Density, by material and method

### MgFe6Ge6 (P6/mmm)
| source | value | notes |
|---|---|---|
| DFT (PBE) | 7.48 g/cm³ | calculated |
| r2SCAN meta-GGA | 7.34 g/cm³ | calculated |
| DFT (PBEsol) | 7.853 g/cm³ | calculated |
| lab | 7.3 g/cm³ | - |

### PrGaO3 (Pnma)
| source | value | notes |
|---|---|---|
| r2SCAN+rVV10 | 7.39 g/cm³ | calculated |
| r2SCAN meta-GGA | 7.34 g/cm³ | calculated |
| HSE06 hybrid DFT | 7.35 g/cm³ | calculated |
| r2SCANh | 7.4 g/cm³ | calculated |
| lab | 7.399 g/cm³ | perovskite, from unit-cell volume |

### monoclinic HfO2
| source | value | notes |
|---|---|---|
| DFT (PBEsol) | 10.32 g/cm³ | calculated |
| DFT-LDA | 10.48 g/cm³ | calculated |
| HSE06 hybrid DFT | 10.08 g/cm³ | calculated |
| r2SCAN meta-GGA | 10.1 g/cm³ | calculated |
| PBE0 | 10.08 g/cm³ | calculated |
| lab | 10.108 g/cm³ | monoclinic, baddeleyite type, 298 K, X-ray density |

### PuNi (Cmcm)
| source | value | notes |
|---|---|---|
| r2SCAN meta-GGA | 12.82 g/cm³ | calculated |
| lab | 12.9 g/cm³ | TlI type, X-ray |

### Sm2SiO4Se (Pbcm)
| source | value | notes |
|---|---|---|
| r2SCAN meta-GGA | 6.6 g/cm³ | calculated |
| lab | 6.595 g/cm³ | orthorhombic, calculated from X-ray cell |

### LiSmO2 (P21/c)
| source | value | notes |
|---|---|---|
| r2SCAN meta-GGA | 6.66 g/cm³ | calculated |
| lab | 6.64 g/cm³ | δ, powder, from unit cell |

### LiN3 (C2/m)
| source | value | notes |
|---|---|---|
| r2SCANh | 1.91 g/cm³ | calculated |
| r2SCAN meta-GGA | 1.9 g/cm³ | calculated |
| r2SCAN+rVV10 | 1.95 g/cm³ | calculated |
| DFT (PBEsol) | 1.911 g/cm³ | calculated |
| r2SCAN+D4 | 1.93 g/cm³ | calculated |
| lab | 1.83 g/cm³ | monoclinic |
| lab | 1.8 g/cm³ | - |
| lab | 1.84 g/cm³ | monoclinic |

### NbP (I41md)
| source | value | notes |
|---|---|---|
| DFT (PBE) | 6.438 g/cm³ | calculated |
| r2SCAN+rVV10 | 6.48 g/cm³ | calculated |
| DFT-LDA | 6.716 g/cm³ | calculated |
| r2SCAN meta-GGA | 6.44 g/cm³ | calculated |
| DFT (PBEsol) | 6.618 g/cm³ | calculated |
| lab | 6.5 g/cm³ | tetragonal, 298 K |